{"formula": "hexagonal Zr6GaTe2", "sg": "No. 189", "xc": "r²SCAN", "remark": "metallic, and in good metals electrons carry most of the heat", "K/G": 2.43, "longitudinal acoustic velocity [km s⁻¹]": 4.97, "shear wave velocity [km s⁻¹]": 2.56, "Debye sound velocity vD [km s⁻¹]": 2.87, "θD [K]": 305, "minimum phonon thermal conductivity [W m⁻¹ K⁻¹]": 0.72}
{"formula": "orthorhombic La2Au3Si", "sg": "No. 69", "xc": "r²SCAN", "remark": "metallic, and in good metals electrons carry most of the heat", "K/G": 3.10, "longitudinal acoustic velocity [km s⁻¹]": 3.48, "shear wave velocity [km s⁻¹]": 1.65, "Debye sound velocity vD [km s⁻¹]": 1.86, "θD [K]": 192, "minimum phonon thermal conductivity [W m⁻¹ K⁻¹]": 0.46}
{"formula": "hexagonal CaPt", "sg": "No. 194", "xc": "r²SCAN", "remark": "metallic, and in good metals electrons carry most of the heat", "K/G": 2.35, "longitudinal acoustic velocity [km s⁻¹]": 3.73, "shear wave velocity [km s⁻¹]": 1.95, "Debye sound velocity vD [km s⁻¹]": 2.18, "θD [K]": 224, "minimum phonon thermal conductivity [W m⁻¹ K⁻¹]": 0.51}
{"formula": "Nb6InSn", "sg": "Pm-3", "xc": "r²SCAN", "remark": "metallic, and in good metals electrons carry most of the heat", "K/G": 9.89, "longitudinal acoustic velocity [km s⁻¹]": 4.64, "shear wave velocity [km s⁻¹]": 1.38, "Debye sound velocity vD [km s⁻¹]": 1.58, "θD [K]": 177, "minimum phonon thermal conductivity [W m⁻¹ K⁻¹]": 0.59}
{"formula": "triclinic MnC4H4O4·4H2O", "sg": "No. 2", "xc": "r²SCAN+U+rVV10", "K/G": 3.37, "longitudinal acoustic velocity [km s⁻¹]": 5.04, "shear wave velocity [km s⁻¹]": 2.32, "Debye sound velocity vD [km s⁻¹]": 2.62, "θD [K]": 387, "minimum phonon thermal conductivity [W m⁻¹ K⁻¹]": 1.3}
{"formula": "cubic TiCoRuAl", "sg": "No. 216", "xc": "r²SCAN", "K/G": 1.59, "longitudinal acoustic velocity [km s⁻¹]": 7.26, "shear wave velocity [km s⁻¹]": 4.24, "Debye sound velocity vD [km s⁻¹]": 4.71, "θD [K]": 597, "minimum phonon thermal conductivity [W m⁻¹ K⁻¹]": 1.6}
{"formula": "trigonal cadmium hexacyanoruthenate(II)", "sg": "No. 162", "xc": "r²SCAN", "K/G": 3.04, "longitudinal acoustic velocity [km s⁻¹]": 5.18, "shear wave velocity [km s⁻¹]": 2.48, "Debye sound velocity vD [km s⁻¹]": 2.79, "θD [K]": 333, "minimum phonon thermal conductivity [W m⁻¹ K⁻¹]": 0.91}
{"formula": "orthorhombic Rh2Se", "sg": "No. 63", "xc": "r²SCAN+rVV10", "remark": "metallic, and in good metals electrons carry most of the heat", "K/G": 1.68, "longitudinal acoustic velocity [km s⁻¹]": 3.70, "shear wave velocity [km s⁻¹]": 2.13, "Debye sound velocity vD [km s⁻¹]": 2.36, "θD [K]": 268, "minimum phonon thermal conductivity [W m⁻¹ K⁻¹]": 0.64}
{"formula": "Ga2S3", "sg": "R-3m", "xc": "r²SCAN+rVV10", "K/G": 1.75, "longitudinal acoustic velocity [km s⁻¹]": 4.47, "shear wave velocity [km s⁻¹]": 2.54, "Debye sound velocity vD [km s⁻¹]": 2.83, "θD [K]": 316, "minimum phonon thermal conductivity [W m⁻¹ K⁻¹]": 0.75}
{"formula": "tetragonal ScTiGa6", "sg": "No. 123", "xc": "r²SCAN", "remark": "metallic, and in good metals electrons carry most of the heat", "K/G": 2.95, "longitudinal acoustic velocity [km s⁻¹]": 4.56, "shear wave velocity [km s⁻¹]": 2.20, "Debye sound velocity vD [km s⁻¹]": 2.48, "θD [K]": 292, "minimum phonon thermal conductivity [W m⁻¹ K⁻¹]": 0.78}
{"formula": "tetragonal MoNi8", "sg": "No. 139", "xc": "r²SCAN", "remark": "metallic, and in good metals electrons carry most of the heat", "K/G": 2.40, "longitudinal acoustic velocity [km s⁻¹]": 6.18, "shear wave velocity [km s⁻¹]": 3.20, "Debye sound velocity vD [km s⁻¹]": 3.58, "θD [K]": 481, "minimum phonon thermal conductivity [W m⁻¹ K⁻¹]": 1.4}
{"formula": "orthorhombic Zn5Ga", "sg": "No. 38", "xc": "r²SCAN", "remark": "metallic, and in good metals electrons carry most of the heat", "K/G": 3.62, "longitudinal acoustic velocity [km s⁻¹]": 3.63, "shear wave velocity [km s⁻¹]": 1.63, "Debye sound velocity vD [km s⁻¹]": 1.84, "θD [K]": 221, "minimum phonon thermal conductivity [W m⁻¹ K⁻¹]": 0.62}
{"formula": "orthorhombic WCrRhIr", "sg": "No. 47", "xc": "r²SCAN", "remark": "metallic, and in good metals electrons carry most of the heat", "K/G": 1.69, "longitudinal acoustic velocity [km s⁻¹]": 5.68, "shear wave velocity [km s⁻¹]": 3.27, "Debye sound velocity vD [km s⁻¹]": 3.63, "θD [K]": 449, "minimum phonon thermal conductivity [W m⁻¹ K⁻¹]": 1.2}
{"formula": "trigonal Ba3Sc2TaO9", "sg": "No. 164", "xc": "r²SCAN", "remark": "metallic, and in good metals electrons carry most of the heat", "K/G": 1.75, "longitudinal acoustic velocity [km s⁻¹]": 6.37, "shear wave velocity [km s⁻¹]": 3.63, "Debye sound velocity vD [km s⁻¹]": 4.03, "θD [K]": 496, "minimum phonon thermal conductivity [W m⁻¹ K⁻¹]": 1.3}
{"formula": "orthorhombic MgZrN2", "sg": "No. 62", "xc": "r²SCAN", "K/G": 2.12, "longitudinal acoustic velocity [km s⁻¹]": 7.62, "shear wave velocity [km s⁻¹]": 4.10, "Debye sound velocity vD [km s⁻¹]": 4.57, "θD [K]": 575, "minimum phonon thermal conductivity [W m⁻¹ K⁻¹]": 1.6}
{"formula": "K2PdCl4", "sg": "P4/mmm", "xc": "r²SCAN+rVV10", "K/G": 1.67, "longitudinal acoustic velocity [km s⁻¹]": 3.34, "shear wave velocity [km s⁻¹]": 1.93, "Debye sound velocity vD [km s⁻¹]": 2.14, "θD [K]": 210, "minimum phonon thermal conductivity [W m⁻¹ K⁻¹]": 0.43}